HSE06 predicts that tetragonal InAl2NP2 (I-4m2, No. 119) (-4.5% [001] uniaxial strain, lateral dimensions fixed) has a theoretical Eg of 1.41 eV.
SG4 predicts that cubic Nb (Im-3m, No. 229) (+1% biaxial strain parallel to (001)) has a theoretical Eg of 0.00 eV. When unstrained Nb (Im-3m) is measured, the band gap is 0 eV (a metal, no gap).